Computed values

- Hf-Ru-Rh-Ga compound HfRuRhGa (F-43m), biaxially strained by +4.5% in the (001) plane: DFT-r2SCAN lowest zone-center optical phonon frequency (negative if imaginary) 140.9 cm-1
- BaClLuO6 (P312): DFT-PBEsol lowest zone-center optical phonon frequency (negative if imaginary) -43.19 cm-1
- ordered Mg0.5Cd0.5S0.5Se0.5 (P3m1), at 1 GPa: DFT-r2SCAN lowest zone-center optical phonon frequency (negative if imaginary) 26.89 cm-1, mean electronic dielectric constant ε_∞ 4.819, n_∞ (orientational average) 2.195
- potassium lanthanum cesium iodide (KLaCs2I6) (R3): DFT-PBEsol lowest zone-center optical phonon frequency (negative if imaginary) 20.86 cm-1, mean electronic dielectric constant ε_∞ 3.251, n_∞ (orientational average) 1.803, optical birefringence (extraordinary minus ordinary) -0.005